formula & symmetry & theory & calculated VBM–CBM gap [eV] \\
\hline
CdGaCl$_4$ & P-1 & HSE06 & 3.7 \\
CuHg$_2$Br$_5$ & Cm & HSE06 & 0.9 \\
Mn7As8 & P-3m1 & r2SCAN & 0.0 \\
Cs$_3$Mo$_2$I$_9$ & P-3m1 & r2SCAN+rVV10 & 1.6 \\
InAlAs$_2$ & R3m & r2SCAN & 1.1 \\
KCrVO$_6$ & P2$_1$ & r2SCAN+rVV10 & 1.9 \\
MnFeO$_2$ & Fdd2 & r2SCAN+U & 0.5 \\
europium oxide hydroxide & R-3m & r2SCAN & 0.4 \\
(C$_4$H$_8$O$_2$)(Cl$_2$) & C2/m & HSE06+D3 & 3.8 \\
Cs2LiYBi2 & Pmc21 & HSE06 & 1.4 \\
ZrBe$_2$ & P6/mmm & PBE & 0.0 \\
Rb$_3$As$_7$ & Cc & HSE06 & 2.3 \\
CsMgAs & P4/nmm & HSE06 & 1.9 \\
KCrSe & P4/nmm & HSE06 & 0.4 \\
NaMnGeO$_4$ & Pnma & r2SCAN+U+rVV10 & 1.2 \\
CdAl$_2$SeS$_3$ & P2$_1$ & HSE06 & 3.5 \\